First-principles data

amorphous Co–Zr–Si alloy (78 at.% Co, 11 at.% Zr and 11 at.% Si) by DFT-r2SCAN (remark: a learned potential made the glass) -> harmonic heat capacity (500 K) 0.409 J/(g K), harmonic heat capacity (600 K) 0.413 J/(g K)
a-YSiTiHfOx (Y:Si:Ti:Hf = 54:27:12:7) by r2SCAN+rVV10 (remark: a learned potential made the glass) -> harmonic heat capacity (500 K) 0.585 J/(g K), harmonic heat capacity (600 K) 0.608 J/(g K)
a-Ge–Si–Sb–Se (23 at.% Ge, 18 at.% Si, 18 at.% Sb and 41 at.% Se) by r2SCAN+rVV10 (remark: a learned potential made the glass) -> harmonic heat capacity (500 K) 0.318 J/(g K), harmonic heat capacity (600 K) 0.321 J/(g K)
a-Ge–As–Sb–Te (14 at.% Ge, 8 at.% As, 14 at.% Sb and 64 at.% Te) by r2SCAN+rVV10 (remark: a learned potential made the glass) -> harmonic heat capacity (100 K) 0.177 J/(g K), harmonic heat capacity (150 K) 0.197 J/(g K), harmonic heat capacity (200 K) 0.205 J/(g K), harmonic heat capacity (250 K) 0.209 J/(g K), harmonic heat capacity (300 K) 0.212 J/(g K), harmonic heat capacity (400 K) 0.214 J/(g K)